First-principles data

crystal & space group & case & method & remark & workfunction [eV] \\
\hline
Ru2Pt(010) slab & Immm & slab thickness = 9.6 Å & LDA+SOC & - & 5.4 \\
TaC & - & (001) surface slab, around 11 angstroms thick, outermost tantalum swapped out for niobium & DFT (PBE) & - & 3.5 \\
PdNiGe2(100) slab & Pmn21 & slab thickness = 3.6 Å & r2SCAN meta-GGA & - & 5.0 \\
Ru2PtNi(110) slab & P4mm & slab thickness = 5.7 Å & r2SCAN meta-GGA & - & 5.0 \\
CdO & - & (001) surface slab, ca. 7 Å thick & DFT (PBE) & doubtful & 4.9 \\
full-Heusler NbFe2Al & Fm-3m & (110) surface, 4.2 Å film & DFT (PBEsol) & doubtful & 4.5 \\
CuZnS2(010) slab & Pmc21 & slab thickness = 13.0 Å & DFT (PBE) & - & 5.7 \\
BaAlSi(11-20) slab & P-6m2 & slab thickness = 8.6 Å & r2SCAN meta-GGA & - & 3.2 \\